When triclinic C9H18Cl4N3O2P3 (space group P-1) is calculated with r²SCAN+rVV10, the mean Bader charge (C) is 0.10 e, the mean Bader charge (H) is 0.02 e, the mean Bader charge (P) is 3.48 e, the mean Bader charge (O) is -1.37 e, the mean Bader charge (N) is -2.13 e and the mean Bader charge (Cl) is -0.63 e.
We ran r²SCAN+rVV10 on C7H14N4O5S (space group P1) and found that its mean Bader charge (C) is 0.62 e, its mean Bader charge (H) is 0.35 e, its mean Bader charge (O) is -1.19 e, its mean Bader charge (N) is -0.83 e and its mean Bader charge (S) is -0.01 e.
We ran r²SCAN on Ti3Rh2Pd3 (space group P-62m) and found that its mean Bader charge (Ti) is 1.50 e, its mean Bader charge (Rh) is -1.23 e and its mean Bader charge (Pd) is -0.68 e.
We ran r²SCAN on orthorhombic Zr2AuZn (space group Amm2) and found that its mean Bader charge (Zr) is 1.33 e, its mean Bader charge (Au) is -1.76 e and its mean Bader charge (Zn) is -0.90 e.
We ran r²SCAN+rVV10 on tetragonal silver aluminum selenide (AgAlSe2) (space group P-4m2) and found that its mean Bader charge (Ag) is 0.34 e, its mean Bader charge (Al) is 2.22 e and its mean Bader charge (Se) is -1.28 e.
We ran r²SCAN+rVV10 on monoclinic CoPt2Se6 (space group C2/m) and found that its mean Bader charge (Co) is 0.57 e, its mean Bader charge (Pt) is 0.16 e and its mean Bader charge (Se) is -0.15 e.
When MgGeIrO6 (space group P-31c) is calculated with r²SCAN, the mean Bader charge (Mg) is 1.78 e, the mean Bader charge (Ge) is 2.53 e, the mean Bader charge (Ir) is 2.26 e and the mean Bader charge (O) is -1.10 e.
When tetragonal NdNi2Sb2 (space group P4/nmm) is calculated with r²SCAN, the mean Bader charge (Nd) is 1.57 e, the mean Bader charge (Ni) is -0.43 e and the mean Bader charge (Sb) is -0.35 e.
We ran r²SCAN on rhombohedral AuGaSn2 (space group R3m) and found that its mean Bader charge (Au) is -0.84 e, its mean Bader charge (Ga) is 0.03 e and its mean Bader charge (Sn) is 0.40 e.
When ScHf3C4 (space group P2/c) is calculated with r²SCAN, the mean Bader charge (Sc) is 1.74 e, the mean Bader charge (Hf) is 2.05 e and the mean Bader charge (C) is -1.97 e.
When monoclinic La3RhAuO (space group P21/m) is calculated with r²SCAN, the mean Bader charge (La) is 1.52 e, the mean Bader charge (Rh) is -1.73 e, the mean Bader charge (Au) is -1.46 e and the mean Bader charge (O) is -1.36 e.
We ran r²SCAN on Mg6Rh5In (space group Immm) and found that its mean Bader charge (Mg) is 1.58 e, its mean Bader charge (Rh) is -1.79 e and its mean Bader charge (In) is -0.52 e.
We ran r²SCAN+rVV10 on trigonal KInSnCl6 (space group P312) and found that its mean Bader charge (K) is 0.88 e, its mean Bader charge (In) is 1.76 e, its mean Bader charge (Sn) is 1.35 e and its mean Bader charge (Cl) is -0.67 e.
When Ba2PtP2 (space group C2/m) is calculated with r²SCAN+rVV10, the mean Bader charge (Ba) is 1.29 e, the mean Bader charge (Pt) is -0.78 e and the mean Bader charge (P) is -0.90 e.
We ran r²SCAN on Ba2SrAg3O6 (space group P4/mmm) and found that its mean Bader charge (Ag) is 0.78 e, its mean Bader charge (Ba) is 1.56 e, its mean Bader charge (Sr) is 1.60 e and its mean Bader charge (O) is -1.18 e.
We ran r²SCAN+U+rVV10 on K2CuVCl6 (space group C2) and found that its mean Bader charge (K) is 0.88 e, its mean Bader charge (Cu) is 0.75 e, its mean Bader charge (V) is 1.73 e and its mean Bader charge (Cl) is -0.71 e.